First-principles data

Q: What does r2SCAN+rVV10 give for LiAl(CN2)2 in C2/m?
A: The static k value is 9.2.